Computed values

the aqueous cleavage of the Si-Si bond of Si(SiH3)(OH)F-SiH3 (a cluster model of silicon) by HF, 3 further explicit waters, etchant at 1 mol/L, associative path
functional: ωB97M-V/SMD//B3LYP-D4
remark: this method missed its lab check; the change with temperature is unreliable
Gibbs energy barrier at 80 °C (largest rise from the reactants or any minimum reached first): 84.8 kJ/mol
log10 of the Eyring rate per bond in s⁻¹ (80 °C, 1 mol/L of etchant): 0.3

F⁻-assisted hydrolysis of the Si–Si bond in the silicon cluster model Si(OH)$_3$-SiH$_3$ in aqueous solution, extra explicit waters: 3, etchant: 1 M, mechanism: associative
functional: ωB97M-V/SMD//B3LYP-D4
remark: this method missed its lab check; the change with temperature is unreliable
Gibbs energy barrier at 80 °C (largest rise from the reactants or any minimum reached first): 82.9 kJ/mol
log10 of the Eyring rate per bond in s⁻¹ (80 °C, 1 mol/L of etchant): 0.6

Si–O bond-breaking reaction of Si(OH)$_2$F-OSi(OH)$_3$ (SiO$_2$ cluster model) in water with NH$_2$OH as the O-nucleophile, extra explicit waters: 3, etchant: 1 M, mechanism: associative
functional: ωB97M-V/SMD//B3LYP-D4
remark: this method missed its lab check; the change with temperature is unreliable
Gibbs energy barrier at 80 °C (largest rise from the reactants or any minimum reached first): 82.4 kJ/mol
log10 of the Eyring rate per bond in s⁻¹ (80 °C, 1 mol/L of etchant): 0.7

aqueous oxidation of the Ge-Ge bond of GeH2(GeH3)-GeH3 (a cluster model of germanium) by H2O2 with F⁻, 3 extra explicit H2O, preassociated etchant at 1 mol/L, concerted oxidation
functional: ωB97M-V/SMD//B3LYP-D4
remark: this method missed its lab check; the change with temperature is unreliable; probably too high, as this functional overestimates saddles with a long O-O bond; ωB97M-V's barriers for Ge and SiGe are far above those from measured etch rates
Gibbs energy barrier at 80 °C (largest rise from the reactants or any minimum reached first): 180.8 kJ/mol
log10 of the Eyring rate per bond in s⁻¹ (80 °C, 1 mol/L of preassociated etchant): -13.9

reaction with liquid water that breaks the Nb–N bond in a NbO(OH)2-NHNbO(OH)2 cluster representing the oxidized surface of niobium nitride, hydrolysis in pure water, 3 additional explicit water molecules
functional: ωB97M-V/SMD//B3LYP-D4
remark: this method missed its lab check; the change with temperature is unreliable; the metal has fewer neighbors than in many solids, so may react far more easily than its film; the metal may hold too few waters; ωB97M-V's barriers on metals are below measured ones; forms with a further bridge, which can be much lower, were left out
Gibbs energy barrier at 80 °C (largest rise from the reactants or any minimum reached first): 23.8 kJ/mol
log10 of the Eyring rate per bond in s⁻¹ (80 °C, in pure water): 9.3
Gibbs energy barrier at 160 °C (largest rise from the reactants or any minimum reached first): 23.4 kJ/mol
log10 of the Eyring rate per bond in s⁻¹ (160 °C, in pure water): 10.1

the aqueous cleavage of the Ti-O bond of Ti(OH)3-OTi(OH)3 (a cluster model of TiO2) by NH3, 3 further explicit waters, etchant at 1 mol/L, a path on which the metal first binds the new group
functional: ωB97M-V/SMD//B3LYP-D4
remark: this method missed its lab check; the change with temperature is unreliable; the metal has fewer neighbors than in many solids, so may react far more easily than its film; the metal may hold too few waters; ωB97M-V's barriers on metals are below measured ones; forms with a further bridge, which can be much lower, were left out
Gibbs energy barrier at 80 °C (largest rise from the reactants or any minimum reached first): 57.9 kJ/mol
log10 of the Eyring rate per bond in s⁻¹ (80 °C, 1 mol/L of etchant): 4.3

the aqueous cleavage of the Hf-O bond of Hf(OH)3-OZr(OH)3 (a cluster model of doped or mixed HfO2) by OH⁻, 3 further explicit waters, etchant at 1 mol/L, hydrolysis
functional: ωB97M-V/SMD//B3LYP-D4
remark: this method missed its lab check; the change with temperature is unreliable; the metal has fewer neighbors than in many solids, so may react far more easily than its film; the metal may hold too few waters; ωB97M-V's barriers on metals are below measured ones; forms with a further bridge, which can be much lower, were left out
Gibbs energy barrier at 80 °C (largest rise from the reactants or any minimum reached first): 54.0 kJ/mol
log10 of the Eyring rate per bond in s⁻¹ (80 °C, 1 mol/L of etchant): 4.9

reaction in water in which HOCl oxidizes the Si–H bond of SiH(SiH$_3$)$_2$–H (a molecular model of silicon), 3 additional explicit water molecules, 1 M etchant, single-step oxidation
functional: ωB97M-V/SMD//B3LYP-D4
remark: this method missed its lab check; the change with temperature is unreliable; B3LYP-D4 and ωB97M-V disagree, so the saddle may be misplaced
Gibbs energy barrier at 80 °C (largest rise from the reactants or any minimum reached first): 158.3 kJ/mol
log10 of the Eyring rate per bond in s⁻¹ (80 °C, 1 mol/L of etchant): -10.5

Si-F bond cleavage in Si(SiH$_3$)$_3$-F (cluster model of halogen-etched Si) by aqueous OH⁻, extra explicit waters: 4, etchant: 1 M, mechanism: associative
functional: ωB97M-V/SMD//B3LYP-D4
remark: this method missed its lab check; the change with temperature is unreliable
Gibbs energy barrier at 80 °C (largest rise from the reactants or any minimum reached first): 23.5 kJ/mol
log10 of the Eyring rate per bond in s⁻¹ (80 °C, 1 mol/L of etchant): 9.4

aqueous cleavage of the Ga-O bond of [Ga(OH)3-OSi(OH)3]⁻ (a cluster model of a silicate of Ga) by F⁻, 1 M etchant, 3 more waters treated explicitly, bond from the metal to the incoming group forms first
functional: ωB97M-V/SMD//B3LYP-D4
remark: this method missed its lab check; the change with temperature is unreliable; continuum solvation is poor at so high a charge; the metal has fewer neighbors than in many solids, so may react far more easily than its film; the metal may hold too few waters; ωB97M-V's barriers on metals are below measured ones; forms with a further bridge, which can be much lower, were left out
Gibbs energy barrier at 80 °C (largest rise from the reactants or any minimum reached first): 72.3 kJ/mol
log10 of the Eyring rate per bond in s⁻¹ (80 °C, 1 mol/L of etchant): 2.2

aqueous cleavage of the Hf-O bond of Hf(OH)3-OY(OH)2(H2O) (a cluster model of doped or mixed HfO2) by HF with H3O⁺, 3 more waters included explicitly, 1 mol dm⁻³ etchant with its components already associated, metal first takes up the new ligand
functional: ωB97M-V/SMD//B3LYP-D4
remark: this method missed its lab check; the change with temperature is unreliable; the metal has fewer neighbors than in many solids, so may react far more easily than its film; the metal may hold too few waters; ωB97M-V's barriers on metals are below measured ones; forms with a further bridge, which can be much lower, were left out
Gibbs energy barrier at 80 °C (largest rise from the reactants or any minimum reached first): 50.6 kJ/mol
log10 of the Eyring rate per bond in s⁻¹ (80 °C, 1 mol/L of preassociated etchant): 5.4

the aqueous cleavage of the Si-O bond of Si(OSiH3)3-OSiH3 (a cluster model of SiO2) by water (helped by H3PO4), 3 further explicit waters, etchant at 1 mol/L, direct path with no adduct
functional: ωB97M-V/SMD//B3LYP-D4
remark: this method missed its lab check; the change with temperature is unreliable
Gibbs energy barrier at 80 °C (largest rise from the reactants or any minimum reached first): 112.7 kJ/mol
log10 of the Eyring rate per bond in s⁻¹ (80 °C, 1 mol/L of etchant): -3.8
Gibbs energy barrier at 160 °C (largest rise from the reactants or any minimum reached first): 132.2 kJ/mol
log10 of the Eyring rate per bond in s⁻¹ (160 °C, 1 mol/L of etchant): -3.0

aqueous-phase hydrolysis of the Si-O linkage by H$_3$O⁺ in the Si(OH)$_2$F-OSiH$_3$ cluster representing SiO$_2$, extra explicit waters: 4, etchant: 1 M, mechanism: associative
functional: ωB97M-V/SMD//B3LYP-D4
remark: this method missed its lab check; the change with temperature is unreliable; probably too high, as the hydronium must stay beside the bond
Gibbs energy barrier at 80 °C (largest rise from the reactants or any minimum reached first): 84.0 kJ/mol
log10 of the Eyring rate per bond in s⁻¹ (80 °C, 1 mol/L of etchant): 0.4
Gibbs energy barrier at 160 °C (largest rise from the reactants or any minimum reached first): 102.4 kJ/mol
log10 of the Eyring rate per bond in s⁻¹ (160 °C, 1 mol/L of etchant): 0.6

aqueous oxidation of the Si-Si bond of Si(OSiH3)3-SiH3 (a cluster model of silicon under its native oxide) by peracetic acid, with 3 extra water molecules treated explicitly, 1 mol L⁻¹ etchant, oxidation via a multistep mechanism
functional: ωB97M-V/SMD//B3LYP-D4
remark: this method missed its lab check; the change with temperature is unreliable
Gibbs energy barrier at 80 °C (largest rise from the reactants or any minimum reached first): 98.1 kJ/mol
log10 of the Eyring rate per bond in s⁻¹ (80 °C, 1 mol/L of etchant): -1.6

cleavage of the Si–N bond by aqueous F⁻ in the Si(OH)$_3$-NHBH$_2$ cluster model of SiBN, extra explicit waters: 3, etchant: 1 M, mechanism: associative
functional: ωB97M-V/SMD//B3LYP-D4
remark: this method missed its lab check; the change with temperature is unreliable; ωB97M-V's Si-N barriers are far below those from measured etch rates
Gibbs energy barrier at 80 °C (largest rise from the reactants or any minimum reached first): 106.9 kJ/mol
log10 of the Eyring rate per bond in s⁻¹ (80 °C, 1 mol/L of etchant): -2.9

the aqueous oxidation of the Ge-H bond of Ge(GeH3)F2-H (a cluster model of germanium) by HO2⁻, 3 further explicit waters, etchant at 1 mol/L, multistep oxidation
functional: ωB97M-V/SMD//B3LYP-D4
remark: this method missed its lab check; the change with temperature is unreliable; probably too high, as this functional overestimates saddles with a long O-O bond; ωB97M-V's barriers for Ge and SiGe are far above those from measured etch rates
Gibbs energy barrier at 80 °C (largest rise from the reactants or any minimum reached first, even off the path): 124.2 kJ/mol
log10 of the Eyring rate per bond in s⁻¹ (80 °C, 1 mol/L of etchant): -5.5

acidic Si–O hydrolysis by H$_3$O⁺(aq) in borosilicate glass modeled as the Si(OH)$_3$–OB(OH)$_2$ cluster, extra explicit waters: 3, etchant: 1 M, mechanism: associative
functional: ωB97M-V/SMD//B3LYP-D4
remark: this method missed its lab check; the change with temperature is unreliable; probably too high, as the hydronium must stay beside the bond
Gibbs energy barrier at 80 °C (largest rise from the reactants or any minimum reached first): 94.7 kJ/mol
log10 of the Eyring rate per bond in s⁻¹ (80 °C, 1 mol/L of etchant): -1.1
Gibbs energy barrier at 160 °C (largest rise from the reactants or any minimum reached first): 112.3 kJ/mol
log10 of the Eyring rate per bond in s⁻¹ (160 °C, 1 mol/L of etchant): -0.6

neutral hydrolysis of the B-F bond of [B(OH)F$_2$-F]⁻ in water, 3 further explicit waters, in pure water, dissociative path
functional: ωB97M-V/SMD//B3LYP-D4
remark: this method missed its lab check; the change with temperature is unreliable; rough, as its top isn't a saddle
Gibbs energy barrier at 80 °C (largest rise from the reactants or any minimum reached first): 98.3 kJ/mol
log10 of the Eyring rate per bond in s⁻¹ (80 °C, in pure water): -1.7
Gibbs energy barrier at 160 °C (largest rise from the reactants or any minimum reached first): 108.9 kJ/mol
log10 of the Eyring rate per bond in s⁻¹ (160 °C, in pure water): -0.2

cleavage of the Si–O bond by aqueous F⁻ in the SiF$_3$-OSiF$_3$ cluster model of SiO$_2$, extra explicit waters: 3, etchant: 1 M, mechanism: associative
functional: ωB97M-V/SMD//B3LYP-D4
remark: this method missed its lab check; the change with temperature is unreliable
Gibbs energy barrier at 80 °C (largest rise from the reactants or any minimum reached first): 42.1 kJ/mol
log10 of the Eyring rate per bond in s⁻¹ (80 °C, 1 mol/L of etchant): 6.6

the aqueous cleavage of the Si-H bond of SiH(GeH3)2-H (a cluster model of SiGe) by water, 3 further explicit waters, in pure water, direct path with no adduct
functional: ωB97M-V/SMD//B3LYP-D4
remark: this method missed its lab check; the change with temperature is unreliable
Gibbs energy barrier at 80 °C (largest rise from the reactants or any minimum reached first): 142.4 kJ/mol
log10 of the Eyring rate per bond in s⁻¹ (80 °C, in pure water): -8.2
Gibbs energy barrier at 160 °C (largest rise from the reactants or any minimum reached first): 156.7 kJ/mol
log10 of the Eyring rate per bond in s⁻¹ (160 °C, in pure water): -5.9

bond-cleaving attack of water, assisted by ethylenediamine (en), on the Si–N bond of the Si3N4 cluster model SiF$_3$-NHSiH$_3$ in the aqueous phase, extra explicit waters: 3, etchant: 1 M, mechanism: associative
functional: ωB97M-V/SMD//B3LYP-D4
remark: this method missed its lab check; the change with temperature is unreliable; another path, with a much lower barrier, may be taken instead; ωB97M-V's Si-N barriers are far below those from measured etch rates
Gibbs energy barrier at 80 °C (largest rise from the reactants or any minimum reached first): 49.9 kJ/mol
log10 of the Eyring rate per bond in s⁻¹ (80 °C, 1 mol/L of etchant): 5.5

the aqueous cleavage of the Ga-O bond of [Ga(OH)3-OSi(OH)3]⁻ (a cluster model of a silicate of Ga) by OH⁻, 3 further explicit waters, etchant at 1 mol/L, hydrolysis
functional: ωB97M-V/SMD//B3LYP-D4
remark: this method missed its lab check; the change with temperature is unreliable; continuum solvation is poor at so high a charge; the metal has fewer neighbors than in many solids, so may react far more easily than its film; the metal may hold too few waters; ωB97M-V's barriers on metals are below measured ones; forms with a further bridge, which can be much lower, were left out
Gibbs energy barrier at 80 °C (largest rise from the reactants or any minimum reached first): 43.3 kJ/mol
log10 of the Eyring rate per bond in s⁻¹ (80 °C, 1 mol/L of etchant): 6.5

the aqueous cleavage of the Al-F bond of [AlF(H2O)4-F]⁺ by F⁻, 3 further explicit waters, etchant at 1 mol/L, a path on which the metal first binds the new group
functional: ωB97M-V/SMD//B3LYP-D4
remark: this method missed its lab check; the change with temperature is unreliable; ωB97M-V's barriers on metals are below measured ones
Gibbs energy barrier at 80 °C (largest rise from the reactants or any minimum reached first): 66.8 kJ/mol
log10 of the Eyring rate per bond in s⁻¹ (80 °C, 1 mol/L of etchant): 3.0

H$_3$O⁺-assisted hydrolysis of Si(CH$_3$)$_3$–OSiH$_3$ (a cluster mimicking low-k organosilica) at the Si–O bond in water, 3 extra explicit H2O, [etchant] = 1 M, direct route, no adduct
functional: ωB97M-V/SMD//B3LYP-D4
remark: this method missed its lab check; the change with temperature is unreliable; probably too high, as the hydronium must stay beside the bond
Gibbs energy barrier at 80 °C (largest rise from the reactants or any minimum reached first): 102.2 kJ/mol
log10 of the Eyring rate per bond in s⁻¹ (80 °C, 1 mol/L of etchant): -2.2
Gibbs energy barrier at 160 °C (largest rise from the reactants or any minimum reached first): 114.8 kJ/mol
log10 of the Eyring rate per bond in s⁻¹ (160 °C, 1 mol/L of etchant): -0.9